compound  symmetry  system  measured  theory  remark  calculated band gap [eV]
monoclinic As1 O4 Sc1  P21/c  -  -  HSE06 hybrid DFT  -  3.80
orthorhombic Cu1 Fr1 O1 (100) surface  Cmcm  6.1 Å slab  -  HISS+SOC  -  1.94
orthorhombic O2 V1 (110) surface  Cmcm  14.0 Å slab  bulk O2 V1 (phase not stated): band gap 0.61 eV (semiconducting phase, from analysis of transport data, electrical measurements)  r2SCAN meta-GGA  doubtful: the gap is so narrow that the bands may be crossed or inverted  0.10
orthorhombic Cu2 S1 Se2 Sn1  Cmc21  -  -  HSE06 hybrid DFT  -  0.45
hexagonal Mg2 Rh1 Si1 (11-20) surface  P63/mmc  10.4 Å slab  -  r2SCAN meta-GGA  -  0.00
LaGa2Si2  P-3m1  (10-11) surface, 13.0 Å film  -  r2SCAN meta-GGA  -  0.00
monoclinic Mo1 S3 W1  Pm  -  -  GFN1-xTB (tight binding)  -  0.00
rhombohedral C2 Nb3 (0001) surface  R-3c  15.0 Å slab  -  HSE06 hybrid DFT  -  0.00
tetragonal Ag1 Mg1 Zn2  I-4m2  -  -  HISS  -  0.00
orthorhombic Pd1 Sn1 Zr1 (100) surface  Pnma  13.0 Å slab  -  HSE12s  -  0.00
trigonal Hf3 S4 Se2  P31m  free-standing 2D crystal, 3-layer stack  -  HSEsol  -  1.53
Al4 Rh5 Zr1  -  (101) thin film, ca. 9 Å thick, in the ordered crystal's own setting, outermost Al sites occupied by Mg  -  HSEsol  -  0.00
Ge4 Ir2 Ni1  -  (001) thin film, ca. 11 Å thick, in the ordered crystal's own setting, outermost Ir sites occupied by Co  -  HISS  -  0.00
tetragonal Ga1 Pt2 Sb1 Zr2 (110) surface  I-42d  6.6 Å slab  -  HSEsol  -  0.00
orthorhombic Au3 Cu1  Cmmm  -  Au3 Cu1 (ordered L1_2, Pm-3m): band gap 0 eV (metallic, no gap)  HSE06 hybrid DFT  -  0.00
tetragonal Al1 Na1 Se2 (100) surface  I4/mcm  7.5 Å slab  -  HSE06 hybrid DFT  -  3.53
tetragonal Co2 Ga2 Hf2 Ir1 Rh1  P-4m2  -  -  DFT (PBEsol)  -  0.00
Y2Cu2Ga  Immm  (100) surface, 6.2 Å film  -  DFT (PBEsol)  -  0.00
tetragonal Ag3 Sc2  I4/mmm  -  -  HISS  -  0.00
monoclinic Cs1 Sb1 Sn1 (110) surface  C2/m  8.4 Å slab  -  HISS  -  0.80
tetragonal Ta5 W4 (110) surface  I4/mmm  20.5 Å slab  -  r2SCAN meta-GGA  -  0.00
ilmenite NiTiO3  R-3  -  -  PBEsol+DMFT  not the ground state  3.27
tetragonal Mg5 Zn1 (110) surface  P4/mmm  11.2 Å slab  -  rev-vdW-DF2  -  0.00
monoclinic Cd1 O6 Sr4 Zn1  C2/m  -  -  r2SCAN meta-GGA  -  1.29